Calculated properties

At the G0W0@r²SCAN, with the vacuum from r²SCAN level, a (21-34) slab of Y3ScO6 [#148] (remark: about 0.3 eV less on a face of like energy) shows an electron affinity by G0W0 at the most stable face of 0.00 eV and an ionisation energy by G0W0 at the most stable face of 6.81 eV.